[r2SCAN on HSE06 geometries] monoclinic HfO2 [P21/c], Ba on Hf's site next to Ti on Hf's site, charge -3, spin 1/2, about C1 symmetry, nucleus: Hf with 7 O at 2.06 to 2.21 Å, 3.2 Å from the atom with the most spin (remark: hardly checked against measurements for such a metal; the isotropic part lacks core polarization): ¹⁷⁷Hf isotropic hyperfine parameter a_iso = 17.2 MHz, ¹⁷⁷Hf anisotropic hyperfine parameter b (A∥ = a + 2b) = 0.26 MHz